First-principles data

- amorphous SiO2 with 4.1×10¹⁴ OH/cm², tetrakis(dimethylamido)titanium adsorbed on a full inhibitor layer of acetic acid (bound by AcOH + OH* → C2H3O2* + H2O; 3.4 per nm²), less one molecule per cell,, 1.45 nm² cell, gas at 10 Pa: transition-state theory on r2SCAN+rVV10 (remark: not checked against measurements; one patch of a glass that a learned potential made; the slab has a lower form; with estimated vibrations) common logarithm of the fraction of sites occupied by the intact molecule at equilibrium at 250 °C, disregarding reactions -7.9
- O adsorbed on Cu(110), 1.8 O atoms/nm², most stable site: rev-vdW-DF2 vertical position of O above the clean surface's outermost atoms 0.72 angstrom, distance from the oxygen atom to its nearest copper neighbor 1.88 angstrom, partial charge on O from Bader analysis -0.95 e
- am-In2O3, In atom (with a share of the trapped electrons; neighbours O at 2.07, 2.11 and 2.16 Å; nearest metal In at 2.80 Å; 1.76 Å from the defect) at an O vacancy (charge 0; the missing O was bonded to 4 In; nearest metals In at 1.8 Å, In at 2.0 Å, In at 2.6 Å, In at 3.0 Å and In at 3.7 Å): HSE06 ΔSCF on r2SCAN geometries (remark: not checked against measurements; a learned potential made the glass; it may ionize in a larger cell) XPS chemical shift ΔE_b of the In 3d level relative to its mean in the defect-free film -0.34 eV
- Al-doped polar orthorhombic ZrO2 (Pca2₁) with Al on 6.25% of cation sites and charge-compensating vacancies on 1.56% of O sites, (001) film at -3% biaxial strain, one quasi-random Zr30Al2O63 cell, single domain, axis 1 the long one and 3 along the polarization as counted from fluorite: r2SCAN+rVV10 (remark: not checked against measurements) piezoelectric constant e31 -0.16 C m⁻², piezoelectric constant e32 -1.88 C m⁻², piezoelectric constant e15 0.07 C m⁻², piezoelectric constant e24 1.07 C m⁻²
- a-Al2O3 with OH coverage of 7.2 nm⁻², surface O atom (bonded to H and Al, and to Al of the adsorbate; level with the adsorbate-free surface's top heavy atom) beside intact adsorbed AlMe2(OiPr), coverage 0.90 per nm²: PBEsol ΔSCF on r2SCAN+rVV10 geometries (remark: its lab check passed, but had no case like this; one small patch, and a learned potential made the glass; the surface is metastable, as it has a lower form; a bond of the surface opens) O 1s core-electron binding energy (CEBE) from the adsorbate-free substrate's vacuum level on a scale anchored to one measured line 538.20 eV, binding energy offset of the oxygen 1s photoemission peak from the substrate's own peak 2.16 eV
- Lu-doped wurtzite AlN with Lu on 8.33% of cation sites, (0001) film at 0% biaxial strain, one quasi-random Al44Lu4N48 cell, uniform polarization reversal through the layered hexagonal structure: DFT (PBEsol) (remark: not checked against measurements) activation barrier for ferroelectric switching 362.0 meV per formula unit, ΔE between final and initial polarization states, E_final − E_initial, with dopants kept on their original sites 0.2 meV per formula unit, c-axis spontaneous polarization, half the polarization change on switching 127.1 μC/cm2
- SiH3(NiPr2) adsorbed on H-terminated Si(111), with one H on each top Si atom, coverage 0.87 per nm², intact: RPBE-D3//r2SCAN+rVV10 (remark: not checked against measurements) adsorption energy (negative if bound) -0.39 eV
- amorphous In-Ga-Zn-O (In:Ga:Zn = 1:3:2), Ga atom (bonded to 4 O; 2.34 Å from the defect) at interstitial H (charge -1; as a hydroxyl; nearest metals Ga at 2.3 Å, Zn at 2.5 Å, Ga at 2.8 Å, Zn at 2.8 Å and Ga at 2.9 Å): LAK on r2SCAN geometries (remark: such values missed their lab check; a learned potential made the glass; metals trap two of the electrons, and in HSE06 such forms are almost never as stable as charge +1) C_Q(⁷¹Ga) 19.9 MHz
- Ru (ruthenium metal) (P6_3/mmc, hexagonal), free-standing 0.49 nm diameter [0001] nanowire, 6 atoms per repeat: r2SCAN meta-GGA (remark: magnetic here, unlike the bulk, perhaps spuriously) largest atomic moment, m_max 0.33 Bohr magnetons, sum of local magnetic moments per 6-atom cell 1.98 Bohr magnetons
- surface reaction CH3CH(O)CH2NCH* → CH3CH(O)CH2NC* + H* on the Ni-terminated δ-Ni2Si(100) surface (axes b < a < c): RPBE//rev-vdW-DF2 (remark: not checked against measurements) energy change of the surface reaction, each species adsorbed on its own 0.22 eV
- a-SiCN:H (39 at.% H, Si36N22C28H54), reaction Si-H + CH3OH → Si-OCH3 + H2 of one molecule with one Si-H bond, at one 1.5 Å bond picked for a low transition state, with the attacked Si bonded to 2 H, 1 N and 1 C, and the leaving H to 1 Si: r2SCAN+rVV10 (remark: this method missed its lab check on reaction energies; the glass is a bond-switching model) change in Gibbs free energy for reaction plus byproduct release to the gas at 1 bar per gaseous species and 25 °C -1.08 eV, change in Gibbs free energy for reaction plus byproduct release to the gas at 1 bar per gaseous species and 400 °C -0.88 eV, change in Gibbs free energy for reaction plus byproduct release to the gas at 1 bar per gaseous species and 900 °C -0.67 eV
- AlN (aluminum nitride) (P6_3mc, hexagonal), ordered alloy with Ge on 1 of 8 Al sites, wurtzite structure, neutral Al7GeN8 cell of symmetry P3m1, in shear on (10-10) along [-12-10], other stresses relaxed: HSE06 on r2SCAN geometries (remark: on a coarse k-mesh that may miss the band edges) band gap at the r2SCAN peak stress (highest occupied to lowest unoccupied level, zero if the solute adds carriers) 0.00 eV
- InGaZnO4 (IGZO) (P2/m, monoclinic), N interstitial defect (N_i), with its cations ordered, net spin 0 μB at charge +3 and 1 μB at charge +2: HISS + one-dimensional multiphonon theory with HSE06 coupling (remark: an unsure charge correction; other routes probably dominate; depends on where the coupling is taken; such values missed their lab check badly, and real capture can be far faster) direct non-radiative multiphonon capture cross-section for electrons at room temperature, defect initially in charge state +3 2.4e-18 cm²
- gas-phase EI fragmentation NF2Br + e⁻ → [NF2]⁺ + Br + 2e⁻: r2SCAN-D4//ωB97X-D3(BJ) (remark: not checked against measurements) thermochemical threshold E_th(0 K) 12.73 eV
- La-doped polar orthorhombic Hf0.5Zr0.5O2 (Pca2₁) with La on 6.25% of cation sites and charge-compensating vacancies on 1.56% of O sites, (111) film at 0% biaxial strain, one quasi-random Hf15Zr15La2O63 cell, single domain, axis 1 the long one and 3 along the polarization as counted from fluorite: r2SCAN meta-GGA (remark: not checked against measurements) elastic constant C11 335 GPa, elastic constant C22 363 GPa, elastic constant C33 368 GPa, elastic constant C23 122 GPa, elastic constant C13 103 GPa, elastic constant C12 129 GPa
- wurtzite GaN with Mg on 8.33% of the cation sites and Hf on 8.33% of the cation sites, (0001) film at -2% biaxial strain, one quasi-random Ga40Mg4Hf4N48 cell: r2SCAN+rVV10 (remark: not checked against measurements) k_t² 2.1 %
- monoclinic hafnium dioxide (P2_1/c, monoclinic), Ta incorporated on the Hf sublattice (Ta_Hf), charge 0, spin 1/2, about C1 symmetry, nucleus: Ta with 7 O at 2.01 to 2.22 Å, part of the defect and with the most spin: PBEsol on HSE06 geometries spin density integrated over the atom's Voronoi cell 0.556 electrons
- W (Im-3m), jump of one solute Zn atom into a neighboring W vacancy, 2.74 Å jump with fractional vector 0.5, 0.5, 0.5: RPBE (remark: not checked against measurements) energy barrier E_b 0.32 eV
- wurtzite Al0.75Sc0.25N doped with Zr (12.5% of cation sites), charge-compensated by cation vacancies (4.17% of cation sites), stress-free, one quasi-random Al28Sc12Zr6N48 cell: r2SCAN+rVV10 effective coordination number around N 3.6, mean bond length at N sites 1.958 angstrom
- an isolated pair of neutral Fe and Ni atoms, lowest electronic state found, head-on collision, by centre-of-mass energy: scalar-relativistic MP2 (remark: not checked against measurements; far from CCSD(T), as second order isn't enough) closest-approach distance at 10 eV 1.334 angstrom, closest-approach distance at 30 eV 1.129 angstrom
- clean TiN(100) surface, C atom (bonded to 3 H and C) of intact adsorbed BuOH, coverage 0.86 per nm²: RPBE ΔSCF on r2SCAN+rVV10 geometries (remark: its lab check passed, but had no case like this; the hole is probably overscreened in this small cell) binding energy E_b of the carbon 1s level with respect to the Fermi energy after calibration to one experimental line 286.14 eV
- GaN (wurtzite), stress-free, single domain: DFT (PBEsol) elastic constant C11 344 GPa, elastic constant C12 128 GPa, elastic constant C13 93 GPa, elastic constant C33 382 GPa, elastic constant C44 91 GPa
- clean Pt(111), reaction Hf(NMe2)4 → C8H23HfN4* + H* (by C-H scission; Hf(NMe2)4 = tetrakis(dimethylamido)hafnium) at a full inhibitor layer of butanethiol (bound by BuSH → C4H9S* + ½ H2; 5.4 per nm²), less one molecule per cell,, 1.67 nm² cell: r2SCAN+rVV10 (remark: an unconfirmed saddle) reacting C···H separation at the transition state 1.93 angstrom, reacting H···Pt separation at the transition state 1.61 angstrom, reacting C···Pt separation at the transition state 3.86 angstrom
- 4H-SiC, Er-for-C substitution, site 2a, first coordination shell 4 × Si, average site–Si distance 1.89 Å: r2SCAN with HSE06 band edges (remark: such peaks were too low in GaN; this method missed its lab check on levels) vertical emission energy for radiative hole capture by the -1 state 2.26 eV